DFT results

Within r²SCAN+rVV10, polar orthorhombic (Pca21) Hf0.5Zr0.5O2 with Sc on 6.25% of the cation sites and P on 6.25% of the cation sites (stress-free, one quasi-random Hf14Zr14Sc2P2O64 cell) is found to have a volume per cation site of 33.34 Å³ and a mean polar displacement of the anions from their fluorite sites of 0.244 Å. polar orthorhombic (Pca21) HfO2 with La on 6.25% of the cation sites and compensating vacancies on 1.56% of the O sites ((111) film at -3% biaxial strain, one quasi-random Hf30La2O63 cell, uniform polarization reversal with oxygen crossing the cation planes, through Pbcm) was studied in r²SCAN+rVV10, where its volume per cation site (at the transition state) equals 32.26 Å³ and its calculated band gap (at the transition state) equals 3.74 eV. Be/Zr co-substituted wurtzite GaN with cation-site fractions of 4.17% Be and 4.17% Zr (stress-free, one quasi-random Ga44Be2Zr2N48 cell, uniform polarization reversal through the layered hexagonal structure) was studied in r²SCAN+rVV10, where its volume per cation site (at the transition state) equals 22.30 Å³, its c/a ratio (at the transition state) equals 1.435 and its calculated band gap (at the transition state) equals 1.89 eV. Within r²SCAN+rVV10, Ca/Ge co-substituted wurtzite GaN with cation-site fractions of 25% Ca and 25% Ge (stress-free, one quasi-random Ga24Ca12Ge12N48 cell, lowest unconstrained path found for polarization reversal in 48 formula units) is found to have a volume per cation site (at the transition state) of 25.23 Å³, a c/a ratio (at the transition state) of 1.556 and a calculated band gap (at the transition state) of 1.05 eV. Within r²SCAN+rVV10, Ca-Zr co-doped h-BN-like AlN (16.7% Ca, 16.7% Zr of cation sites), constrained to be planar (clamped to the wurtzite phase's (0001) plane at +3% biaxial strain, one quasi-random Al32Ca8Zr8N48 cell) is found to have a volume per cation site of 22.67 Å³, a c/a ratio of 1.327 and a mean in-plane stress (positive if tensile) of -8.0 GPa.